Computed values

formula	space group	method	share of the lattice thermal conductivity that is tunnelling between modes at 300 K by the Boltzmann equation in r2SCAN [%]	mean width of the phonons, as a share of their frequency, in r2SCAN with dispersion forces at 300 K [%]
Sn$_3$Te$_4$	#166	Boltzmann equation in r²SCAN+rVV10	5.00	1.9